r2SCAN gives ZnAl<sub>2</sub>Se<sub>2</sub>S<sub>2</sub> (space group No. 6) a d<sub>NN</sub>(Al–S) of 2.17 Å, a d<sub>NN</sub>(Zn–S) of 2.32 Å and a d<sub>NN</sub>(Al–Se) of 2.41 Å. r2SCAN+rVV10 shifted to the HSE06 gap predicts that Ce2OBr3 (space group C2/m) has a b-axis refractive index at 589 nm of 1.73, a refractive index (589 nm, 14° from c) of 2.09 and a refractive index n at 14° from [100] (λ = 589 nm) of 2.21.